am-InGaZnO$_{4}$, O atom (bonded to 1 In, 1 Ga and 2 Zn at 1.89 to 2.15 Å), quenched structure 6, no defects | r2SCAN with semicore states (remark: such values missed their lab check; a learned potential made the glass) | C_Q (e²qQ/h) of ¹⁷O: 3.64 MHz